Simulation summary

Compound	System	Theory	Remark	Result
formation of Ru(acac)* and O* from RuO(acac)* on the Ru(10-15) facet	acac: acetylacetonate	optB88-vdW//rev-vdW-DF2	the same calculation in rev-vdW-DF2 missed its lab check	activation barrier relative to the adsorbed reactant 0.66 eV
reaction Mo(C6H6)2* → Mo(cyclo[CCHCHCHCHCH])(C6H6)* + H* on Mo(110) precovered with 11.4 H per nm²	simulation cell of 1.75 nm² in the surface plane	r2SCAN+rVV10//rev-vdW-DF2	the same calculation in rev-vdW-DF2 missed its lab check on clean surfaces' barriers; the barrier may be too high, as the path starts above the reactants' lowest state	activation barrier relative to the adsorbed reactant 0.80 eV; transition-state energy relative to that on the clean surface, both referenced to the gas phase 0.44 eV